Simulation summary

Task: estimate the rev-vdW-DF2 result for an antiparallel bilayer of WS2 in AbA CbC stacking (sites lettered from the bottom, anions in capitals) (remark: not checked against measurements).
Answer: valence band edge referenced to the upper vacuum level -5.591 eV and conduction band edge E_c relative to the vacuum level on the upper side -4.113 eV

Q: What does HSE06 on r2SCAN+rVV10 geometries give for a 4-layer stack of BN in Ab Bc Cb Ac stacking (stacking sequence read from the bottom up, capital letters denote anions) (remark: not checked against measurements)?
A: The vacuum-aligned VBM at K (upper-side vacuum) is -6.624 eV, the layer-projected weight of the valence band maximum (VBM) on layer 1 from the bottom is 50 %, the layer-projected weight of the valence band maximum (VBM) on layer 2 from the bottom is 0.00 %, the layer-projected weight of the valence band maximum (VBM) on layer 3 from the bottom is 0.00 %, the layer-projected weight of the valence band maximum (VBM) on layer 4 from the bottom is 50 % and the vacuum-aligned CBM at M (top-side vacuum reference) is -1.135 eV.

Q: What does rev-vdW-DF2 give for a 5-layer stack of MoS2 in AbA BaB CbC BaB AbA stacking (stacking sequence read from the bottom up, capital letters denote anions) (remark: not checked against measurements)?
A: The valence band edge referenced to the upper vacuum level is -5.554 eV and the conduction band edge E_c relative to the vacuum level on the upper side is -4.608 eV.

Task: estimate the LDA result for a 5-layer stack of WSe2 in AbA BcB AbA BcB CaC stacking (stacking sequence read from the bottom up, capital letters denote anions) (remark: not checked against measurements).
Answer: valence band edge referenced to the upper vacuum level -5.150 eV and conduction band edge E_c relative to the vacuum level on the upper side -4.172 eV

Q: What does rev-vdW-DF2 give for an antiparallel bilayer of MoSe2 in AbA CbC stacking (stacking sequence read from the bottom up, capital letters denote anions) (remark: not checked against measurements)?
A: The valence band edge referenced to the upper vacuum level is -5.401 eV and the conduction band edge E_c relative to the vacuum level on the upper side is -4.151 eV.

Task: estimate the HSE06 on r2SCAN+rVV10 geometries result for 2L α-In2Se3 (AcBbA/BcCaB, tetrahedral sides inward) (P = 1 GPa along the layer normal, ABC notation starting at the bottom, uppercase for anion sites) (remark: not checked against measurements; a layer's own planes slip at some shifts, so it may keep its form only by symmetry).
Answer: valence band maximum at 0.30 of the way from Γ to M relative to the upper vacuum level -6.974 eV, layer-projected weight of the valence band maximum (VBM) on layer 1 from the bottom 40 %, layer-projected weight of the valence band maximum (VBM) on layer 2 from the bottom 60 %, Γ-point CB edge position vs. top vacuum level -5.691 eV, share of the CBM partial charge density in layer 1 from the bottom 48 % and share of the CBM partial charge density in layer 2 from the bottom 52 %

Task: estimate the rev-vdW-DF2 with spin-orbit coupling result for a vdW heterostructure of one WSe2 layer atop two MoSe2 layers stacked AbA CaC AbA (atomic planes listed from the bottom, A/B/C for anions, layers strained to share one in-plane unit cell) (remark: not checked against measurements).
Answer: vacuum-aligned VBM at K (upper-side vacuum) -5.083 eV, layer-projected weight of the valence band maximum (VBM) on layer 1 from the bottom 0.00 %, layer-projected weight of the valence band maximum (VBM) on layer 2 from the bottom 1 %, layer-projected weight of the valence band maximum (VBM) on layer 3 from the bottom 99 %, conduction-band minimum (CBM) located 0.56 of the way from Γ to K, measured from the upper-surface vacuum level -4.217 eV and share of the CBM partial charge density in layer 1 from the bottom 29 %